MACE-MPA-0 (machine-learned potential) run on Ga2 Ir1 Nb5 (space group No. 139) finished: formation enthalpy = -0.25 eV/atom
RPA@r2SCAN run on Cu1 Sb1 Sn1 (space group No. 216) finished: formation enthalpy = 0.07 eV/atom
r2SCAN+rVV10 run on Cd1 S1 Se1 Sn1 (space group No. 25) finished: formation enthalpy = -0.48 eV/atom
r2SCAN run on As1 Ba2 O6 Sb1 (space group No. 8) finished: formation enthalpy = -2.24 eV/atom